At the ωB97M-V/SMD//B3LYP-D4 level, the aqueous cleavage of the Si-C bond of Si(OH)3-CH=CH2 (a cluster model of a low-k film, as made or after a plasma) by F⁻ (explicit solvation by 3 further H2O, 1 mol dm⁻³ etchant, by an associative mechanism) (remark: this method missed its lab check) shows an electronic energy ΔE of the prereaction complex referenced to the free reactants of -60.6 kJ mol⁻¹, a relative electronic energy of TS1 (Si–F bond forming, separated reactants = 0) of -28.5 kJ mol⁻¹, an electronic energy change on forming the intermediate adduct from the isolated reactants of -39.6 kJ mol⁻¹, a relative electronic energy of TS2 (Si–C scission with 2 H transfers, separated reactants = 0) of 74.3 kJ mol⁻¹ and an electronic energy of the post-reaction complex with respect to the separated reactants of -128.5 kJ mol⁻¹.
At the r²SCAN with HSE06 band edges + a polaron self-interaction correction level, Ba on Hf's site in monoclinic HfO2 (P21/c) shows an E$_{ZPL}$ (electron capture, initial charge -1) of 3.89 eV, a reorganisation energy λ for electron capture by a centre of charge -1 of 1.28 eV, a mean phonon energy E$_{ph}$ for capture of an electron by the -1 charge state of 69 meV, a HR factor S, lower limit (e⁻ capture, charge state -1) of 18.7, a classical CC-diagram barrier to nonradiative electron trapping by a defect of charge -1 of 1.32 eV and an emission FWHM at 300 K for electron capture in charge state -1 of 0.75 eV.